1. F6K2NaSc (I4/m, tetragonal), (100)-oriented surface, 11.9 Å thick: PET-OMat-S (machine-learned potential) surface energy per unit area 0.53 J m-2